Simulation summary

When RbScAs2O7 (P21/c) is calculated with r²SCAN, the quadrupole coupling size (Sc) is 6.27 MHz and the highest NQR line (Sc) is 1.34 MHz.
When CuLu2B4O10 (P21/c) is calculated with r²SCAN, the formation energy is -2.83 eV/atom.